First-principles data

With PBEsol, we obtain for Cu substituting for Ag in Co4AgAl5 (space group P4/mmm) (1 in 4) an energy of substitution of -0.08 eV.